Simulation summary

r2SCAN+rVV10 predicts that a shorted MIM capacitor with a wurtzite Al0.67Sc0.33N(0001) dielectric and Pd(110) electrodes (8 cation planes thick, ordered alloy with zigzag chains of the minority cation, fcc Pd strained to the film, abrupt single-domain model, at the interface the polarization points toward) (remark: not checked against measurements; the electrode is strained by up to 5.6%; an electrode reconstructed) has an areal density of Sc(film)–Pd(electrode) contacts of 15.7 per nm², a shortest Sc(film)–Pd(electrode) distance of 2.64 angstrom and a mean contact distance between the film's scandium and the electrode's palladium atoms of 2.99 angstrom.